GaAs (F-43m), O on As's site at the coherent twin boundary on (111), a rotation twin, charge +1; HSE06 on r2SCAN geometries (VASP) (remark: not checked against measurements; uncertain by about 0.005 eV from the potential step across the fault); dopant segregation energy at the site closest to the fault plane, taken from the side of the polar fault with the lower dopant energy, negative values meaning segregation is favored -0.056 eV
Pt (Fm-3m), S on Pt's site at the intrinsic stacking fault on (111); r²SCAN (remark: not checked against measurements; a lower structure may be missing); segregation energy at the site closest to the fault plane (negative = bound) -0.290 eV